First-principles data

When the (311) surface of fluorite-type PtSn2 (Fm-3m) (5.8 Å film) is calculated with HSE06 (remark: doubtful), the E_vac − EF is 4.52 eV.
We ran r2SCAN+rVV10 on a neutral Nb antisite on the Al site (Nb(Al)) (next to 8 Al, 2 Mo and 2 Ta) in monoclinic TaNbMoAl9 (Cm) (36-atom supercell, referenced to the pure elements) (remark: doubtful: it includes the strain energy of another functional's geometry) and found that its energy of formation is 0.84 eV.
When Pd substituting for Pt (Pd(Pt)) in hexagonal Ru4Pt (P63/mmc) (12.5% Pd substitution) is calculated with r2SCAN, the density of states within about 0.4 eV of the Fermi energy is 0.915 states/eV per atom.
We ran rMS-RPBEl on tetragonal CaPd2PAs (100) (I4mm) (4.2 Å thin film) and found that its E_vac − EF is 3.69 eV.